DFT results

crystal  space group  theory  remark  top optical phonon [cm-1]
CdZn4Se3Te2  Imm2, #44  DFT-PBEsol  without LO-TO splitting  219
CoCu2Al  C2/m, #12  PET-OMat-S (machine-learned potential)  without LO-TO splitting  329
scandium(III) telluride  C2/m, #12  PET-MAD-S 1.6 (machine-learned potential)  without LO-TO splitting  267
lutetium pyrogermanate  C2/m, #12  MACE-MPA-0+D3(BJ) (machine-learned potential)  without LO-TO splitting  927
ordered Ag2Te0.5Se2.5  I4/m, #87  DFT-PBEsol  without LO-TO splitting  176
Co2Pd3Ni4  C2/m, #12  DFT-PBEsol  without LO-TO splitting  263
LaRh4Sn6  I-42m, #121  DFT-PBEsol  without LO-TO splitting  243
RhAg2Zn5  I4/mmm, #139  PET-MAD-S 1.6 (machine-learned potential)  without LO-TO splitting  195
Nb3IrPt2  P4/mmm  DFT-PBEsol  without LO-TO splitting  231
La3GeS2  Immm, #71  MACE-MPA-0 (machine-learned potential)  without LO-TO splitting  214
Ti6NO2  P-31m  MACE-MPA-0 (machine-learned potential)  without LO-TO splitting  486
Ta2MoPd  P4/mmm, #123  PET-OMat-S (machine-learned potential)  without LO-TO splitting  232
Mg2MnSe3  Imm2, #44  PET-OMat-S+D3(BJ) (machine-learned potential)  not the ground state; without LO-TO splitting  293
Cd4HgSTe4  R3m, #160  DFT-PBEsol  without LO-TO splitting  263
V2Se3  Cm  MACE-MPA-0 (machine-learned potential)  without LO-TO splitting  235
PtCuGa4  P4/mmm  SevenNet-l3i5 (machine-learned potential)  without LO-TO splitting  166